Computed values

According to r²SCAN+rVV10, a Ge atom (bonded to 4 Cl, and to O of the surface) of intact adsorbed GeCl4 on amorphous Al2O3 with 7.2 OH groups/nm² (surface coverage 0.90 nm⁻²) (remark: one small patch, and a learned potential made the glass; the surface is metastable, as it has a lower form; a bond of the surface opens) has a shortest Ge-Cl bond distance of 2.13 Å, a largest bonded Ge–Cl distance of 2.23 Å, a bond length between adsorbate Ge and surface O of 2.00 Å and a Δz above the uppermost heavy atom of the adsorbate-free surface of 0.5 Å.